reaction Ru(CH2CHCH2)2(cod)* → Ru(CH2CHCH2)(CH2CCH2)(cod)* + H* on Ru(0001) precovered with 7.5 NH per nm², 1.59 nm² cell, cod: 1,5-cyclooctadiene by harmonic transition-state theory on rev-vdW-DF2 (remark: this method missed its lab check on clean surfaces' barriers; the layer has a lower arrangement that the search missed; any barrier to entering the layer is left out; may be too fast, as any rise to the separated fragments isn't counted) -> log10 of the unblocked reaction probability per gas-surface encounter at 300 °C (no blocking by the layer) -1.4
the reaction HCOOH* → HCOO* + H* on Mo(321) precovered with 6.3 Br per nm², 1.11 nm² cell by harmonic transition-state theory on optB88-vdW//rev-vdW-DF2 (remark: the same calculation in rev-vdW-DF2 missed its lab check on clean surfaces' barriers; any barrier to entering the layer is left out) -> log10 of the unblocked reaction probability per gas-surface encounter at 300 °C (no blocking by the layer) 0.0
the reaction Rh(acac)(CO)2* → Rh(CH3C(O)CHC(CH2)O)(CO)2* + H* on Rh(211) precovered with 11.2 B per nm², 1.78 nm² cell, acac: acetylacetonate by harmonic transition-state theory on rev-vdW-DF2 (remark: this method missed its lab check on clean surfaces' barriers; may be too fast, as any rise to the separated fragments isn't counted) -> log₁₀ of the surface reaction probability per collision from the gas phase at 300 °C 0.0